Computed values

InGa4AlAs6 (#25) (fixed InGa4AlP6 cell) was studied in DFT (LDA), where its calculated lowest direct bandgap equals 1.016 eV.
Within DFT (LDA), Y2Fe2In (#65) is found to have a DOS near EF (about ±0.2 eV) of 0.984 states/eV per atom.
Within DFT-PBEsol, Li2InNiF8 (Cmmm) (at 3 GPa) is found to have a magnetization M of 0.08 μ_B/atom.
Within DFT-PBEsol, CoMnVS4 (#8) (parallel spins) is found to have a volume of 13.3 Å³/atom.